DFT results

* monoclinic Cs3Cu8Se6 (C2/m), (001)-plane biaxial strain: +0.5%: GGA-PBEsol energy relative to the unstrained cell 0.200 meV/atom, mean in-plane stress, positive in tension 0.450 GPa
* tetragonal AlBN2 (P-4m2), +1.2% shear deformation between [100] and [001]: GGA-PBEsol energy relative to the unstrained cell 0.775 meV/atom, shear stress 2.554 GPa
* monoclinic Y2Sc2AlN5 (Cm), -2.4% [100] uniaxial strain: PET-MAD-S 1.6+D3(BJ) (machine-learned potential) energy relative to the unstrained cell 7.469 meV/atom, uniaxial stress, positive in tension -8.350 GPa
* Sr2PbHf3O9 (P4/mmm), +1.2% shear strain between [100] and [001]: MACE-MPA-0 (machine-learned potential) energy relative to the unstrained cell 0.496 meV/atom, shear stress 0.933 GPa
* NaH (Fm-3m), +2% biaxial strain in the (001) plane: GGA-PBE energy relative to the unstrained cell 1.565 meV/atom, mean in-plane stress, positive in tension 0.883 GPa
* tetragonal Sc3V3Tl2C2 (P-4m2), (110)-plane biaxial strain: +1%: PET-OMat-S (machine-learned potential) energy relative to the unstrained cell 2.320 meV/atom, mean in-plane stress, positive in tension 2.257 GPa
* wurtzite BP (P63mc), -1% biaxial strain in the (0001) plane: GFN1-xTB (tight binding) energy relative to the unstrained cell 3.284 meV/atom, mean in-plane stress, positive in tension -4.478 GPa
* PbHfO3 (Pbam), -1% uniaxial strain along [010]: GGA-PBE energy relative to the unstrained cell 1.005 meV/atom, uniaxial stress, positive in tension -2.095 GPa
* rhombohedral ordered CdSe0.5Te0.5 (R3m), (0001)-plane biaxial strain: -1%: r²SCAN+rVV10 energy relative to the unstrained cell 1.528 meV/atom, mean in-plane stress, positive in tension -0.786 GPa
* PtNi5 (Cmmm), -2% uniaxial strain along [001]: MEAM (force field) energy relative to the unstrained cell 1.817 meV/atom, uniaxial stress, positive in tension -2.518 GPa
* cristobalite-like GeSe2 (I-42d), -0.8% [100] uniaxial strain: HSE06 hybrid DFT (remark: doubtful: it includes the strain energy of another functional's geometry) energy relative to the unstrained cell 0.967 meV/atom
* TaSnS3Se, nanosheet, biaxial in-plane strain ε = +4%: SevenNet-0 (machine-learned potential) energy relative to the unstrained cell 17.77 meV/atom, mean in-plane stress, positive in tension 1.659 N/m
* orthorhombic ordered Ta0.5Nb0.5As0.5P0.5 (Imm2), (010)-plane biaxial strain: -1.2%: PET-OMAD-S (machine-learned potential) energy relative to the unstrained cell 3.687 meV/atom, mean in-plane stress, positive in tension -2.994 GPa
* monoclinic ordered MgS0.25Se0.75 (Pm), -3.6% [001] uniaxial strain: SevenNet-0 (machine-learned potential) energy relative to the unstrained cell 5.119 meV/atom, uniaxial stress, positive in tension -1.701 GPa
* orthorhombic ordered Sn0.5Ge0.25Si0.25O2 (Cmmm), (010)-plane biaxial strain: -0.5%: GGA-PBEsol energy relative to the unstrained cell 1.260 meV/atom, mean in-plane stress, positive in tension -3.445 GPa
* Ga3TeSeS, nanosheet, biaxial in-plane strain ε = +0.75%: PET-OMat-S (machine-learned potential) energy relative to the unstrained cell 0.910 meV/atom, mean in-plane stress, positive in tension 0.593 N/m